First-principles data

| Compound | Symmetry | Theory | Hull distance [meV atom⁻¹] | Cohesive energy per atom [eV atom⁻¹] | ρ [g/cc] |
|---|---|---|---|---|---|
| C₁₂H₁₆N₂O₄Se | #5 | r²SCAN+rVV10 | 235 | 4.63 | 1.65 |